crystal & case & theory & remark & result \\
\hline
β-Si$_3$N$_4$(0001) with respective NH$_2$ and NH surface densities of 6.0 and 6.0 nm⁻² & reaction N-H* + B(NMe2)3 → N-B(NMe2)2* + HNMe2 (first ligand exchange), 1.50 nm² cell & transition-state theory on rev-vdW-DF2//r2SCAN+rVV10 & r2SCAN+rVV10 missed its lab check on barriers & log10 of the rate constant of crossing the barrier in s⁻¹ (from the adsorbed state, 100 °C) -14.7; log10 of the rate constant of crossing the barrier in s⁻¹ (from the adsorbed state, 200 °C) -9.1; log10 of the rate constant of crossing the barrier in s⁻¹ (from the adsorbed state, 300 °C) -5.4; log10 of the rate constant of crossing the barrier in s⁻¹ (from the adsorbed state, 400 °C) -2.8 \\
fully dehydroxylated α-quartz SiO$_2$(0001) surface terminated by siloxane bridges & reaction WF6 → WF5* + F* (dissociative adsorption), 1.44 nm² cell & transition-state theory on HSE06-D3(BJ)//r2SCAN+rVV10 with a ωB97M-V cluster correction & r2SCAN+rVV10 missed its lab check on barriers; may be largely strain & log10 of the rate constant of crossing the barrier in s⁻¹ (from the adsorbed state, 300 °C) -11.7; log10 of the rate constant of crossing the barrier in s⁻¹ (from the adsorbed state, 400 °C) -8.3 \\